DFT results

With r2SCAN+rVV10 with HSE06 band edges, we obtain for the Fe_As defect in InAsS₃ (Pnma, No. 62) a (+2/+1) thermodynamic transition level above the valence band edge of 0.29 eV, a (+2/+1) thermodynamic transition level below the conduction band edge of 1.37 eV, a (+1/0) thermodynamic transition level above the valence band edge of 0.63 eV, a (+1/0) thermodynamic transition level below the conduction band edge of 1.03 eV, a (0/-1) thermodynamic transition level above the valence band edge of 1.20 eV and a (0/-1) thermodynamic transition level below the conduction band edge of 0.46 eV.
With r2SCAN+rVV10 with HSE06 band edges, we obtain for the Va_C defect in C₃H₄BN₂Cl₃ (P1̄, No. 2) (atomic position 2i: 0.3, 0.74, 0.8) a (0/-1) thermodynamic transition level above the valence band edge of 3.51 eV, a (0/-1) thermodynamic transition level below the conduction band edge of 2.18 eV, a (-1/-2) thermodynamic transition level above the valence band edge of 5.37 eV and a (-1/-2) thermodynamic transition level below the conduction band edge of 0.33 eV.
With HSE, we obtain for interstitial O in Mg3TeO6 (R3) a (+2/+1) thermodynamic transition level above the valence band edge of 0.52 eV, a (+2/+1) thermodynamic transition level below the conduction band edge of 4.52 eV, a (+1/0) thermodynamic transition level above the valence band edge of 1.15 eV, a (+1/0) thermodynamic transition level below the conduction band edge of 3.88 eV, a (0/-1) thermodynamic transition level above the valence band edge of 4.34 eV and a (0/-1) thermodynamic transition level below the conduction band edge of 0.70 eV.
With r2SCAN with HSE06 band edges, we obtain for Li on Sr's site in SrCuAs (P63/mmc) a (0/-1) thermodynamic transition level above the valence band edge of 0.01 eV and a (0/-1) thermodynamic transition level below the conduction band edge of 0.53 eV.
Calculations on the Nd_Sr defect in rock-salt SrSe (Fm3̄m, No. 225) with HSE (remark: further charges may be stable; 4f levels left out) yield a (+1/0) thermodynamic transition level above the valence band edge of 3.00 eV and a (+1/0) thermodynamic transition level below the conduction band edge of 0.07 eV.
With HSE, we obtain for the Mgᵢ defect in Mg₂TaN₃ (C2/m, No. 12) (remark: further charges may be stable) a (+2/+1) thermodynamic transition level above the valence band edge of 2.13 eV, a (+2/+1) thermodynamic transition level below the conduction band edge of 0.00 eV, a (+1/0) thermodynamic transition level above the valence band edge of 2.13 eV and a (+1/0) thermodynamic transition level below the conduction band edge of 0.00 eV.
With r2SCAN with HSE06 band edges, we obtain for the N_O defect in HfZr₃O₈ (P1, No. 1) (Wyckoff site 1a, x = 0.34, y = 0.36, z = 0.4) (remark: further charges may be stable) a (0/-1) thermodynamic transition level above the valence band edge of 2.17 eV and a (0/-1) thermodynamic transition level below the conduction band edge of 3.37 eV.
Calculations on S vacancy in Dy3AgGeS7 (P63) (site 6c at 0.1 0.58 0.65) with DD-RSH-CAM (remark: further charges may be stable; 4f levels left out) yield a (+2/0) thermodynamic transition level above the valence band edge of 1.24 eV and a (+2/0) thermodynamic transition level below the conduction band edge of 1.91 eV.